With r²SCAN, we obtain for a (100) slab of Fe2NiPt (P4/mmm) an E_surf of 2.28 J m⁻².
Calculations on the (310) surface of Mn3TiTc2O9 (Cc) with r²SCAN+U yield an E_surf of 1.50 J m⁻².